DFT results

| crystal | symmetry | theory | result |
|---|---|---|---|
| Pt5InAs | P4/mmm | r2SCAN | intrinsic resistivity at 300 K 15.3 uOhm cm |
| TiCd2 | P6/mmm | optB86b-vdW | mean atomic volume 19.1 Å^3/atom |
| VOF3 | P-421m | DD-r²SCANH | calculated bandgap energy 7.79 eV |
| KBiP2S6 | R3 | r2SCAN | mass density 2.98 g/cm³; E_coh per atom 3.34 eV/atom |